We ran r²SCAN+rVV10 on triclinic C13H12N4O2S2 (space group P-1) and found that its conduction-band effective mass is 20.00 m₀.
When tetragonal Nb5Au2 (space group I4/mmm) is calculated with DFT (r2SCAN), the NN Nb–Au separation is 2.84 Å and the first-neighbor distance r(Nb–Nb) is 2.84 Å.
We ran DFT (r2SCAN) on rhombohedral Ta2GeC (space group R3m) and found that its intraband plasma frequency is 4.63 eV, its rms Fermi velocity ⟨v_F²⟩^(1/2) is 7.16 ×10⁵ m/s, its figure of merit ρ_0λ is 17.1 ×10⁻¹⁶ Ω m², its lowest plasma frequency ω_p is 4.35 eV, its plasma frequency along the direction where it is highest is 5.13 eV and its product of bulk resistivity and mean free path (ρ_0λ) along the optimal axis is 14.2 ×10⁻¹⁶ Ω m².
We ran DFT (r2SCAN) on tetragonal Ta5Zn (space group P4/mmm) and found that its occupation n_5d per Ta atom is 4.1, its mean energy of the filled tantalum 5d states measured from the Fermi level is -1.83 eV, its occupation n_3d per Zn atom is 9.9 and its mean energy of the filled zinc 3d states measured from the Fermi level is -7.25 eV.